Simulation summary

Formula & Space group & System & Functional & Remark & Energy of the pair relative to the two isolated defects [eV] \\
\hline
Ta7BiGa4C4 & P-3m1 & far pair & PBEsol & doubtful & -0.237 \\
Au2TaZr7C4As2 & P3m1 & middle pair & HISS & doubtful: it includes the strain energy of another functional's geometry & 0.025 \\
AuMg7C12 & Cm & far configuration & rMS-RPBEl & doubtful: it includes the strain energy of another functional's geometry & -1.035 \\
CdIn5Al2Sb8 & P-4 & middle pair & MS1 & doubtful: it includes the strain energy of another functional's geometry & 0.096 \\
Ni2Ba6SiO7 & P1 & middle pair & PET-OMat-S (machine-learned potential) & - & -2.931 \\
Ga14Se7Bi2Te12 & P1 & close pair & r²SCAN+rVV10 & doubtful: it includes the strain energy of another functional's geometry & -0.405 \\
Rb4Ag2As2SeS7 & P1 & middle pair & AM05 & doubtful: it includes the strain energy of another functional's geometry & -0.011 \\
Ru17Zr & C2/m & middle pair & r2SCAN & doubtful & -0.179 \\
In3Si3PTe8 & P1 & closely spaced dopants & MACE-MPA-0+D3(BJ) (machine-learned potential) & - & 0.053 \\
Cu10Sn5Te13I2 & P1 & far pair & BEEF-vdW & doubtful: it includes the strain energy of another functional's geometry & -0.067 \\
Al10Ga2SiAs5Sb6 & Cm & closely spaced dopants & LDA & doubtful: it includes the strain energy of another functional's geometry & -0.018 \\
TaZr5AsN5 & P1 & far configuration & HSE06 & doubtful: it includes the strain energy of another functional's geometry & -1.499 \\